At the r2SCAN level, the Nb-Cr-Rh compound Nb6CrRh (I4/mmm) shows a CIE L* of 83, a CIE a* of 3, a color parameter b* of 3 and a CIE 1976 a,b chroma of 4.
According to r2SCAN, the Sc-Ir-Ga compound ScIr2Ga7 (I4/mmm) has a CIE L* of 76, a CIE a* of 0.00, a color parameter b* of -1 and a CIE 1976 a,b chroma of 2.
According to r2SCAN, the Mg-Pd-Cu-Ga compound MgPd2CuGa2 (P-3m1) has a CIE L* of 77, a CIE a* of 5, a color parameter b* of 2 and a CIE 1976 a,b chroma of 5.
At the r2SCAN level, the Ta-Ru-Zn compound Ta3Ru4Zn (Pmmm) shows a CIE L* of 78, a CIE a* of 2, a color parameter b* of -3 and a CIE 1976 a,b chroma of 3.